When the (001) face of C3Nb2Ta [No. 139] (6.7 Å thick) is calculated with DFT-PBEsol, the vacuum work function is 3.49 eV.